| Compound | Space group | Functional | Computed band gap Eg [eV] |
|---|---|---|---|
| Hf2IrH2 | I4/mmm | DFT-r2SCAN | 0.0 |
| HNaO₄SiZn | P2₁2₁2₁, #19 | DFT-HSE06 | 5.4 |
| SrMo2O6 | Fm-3m | DFT-r2SCAN | 0.0 |
| F₆Ge₂OTi | C2, #5 | DFT-HSE06 | 4.8 |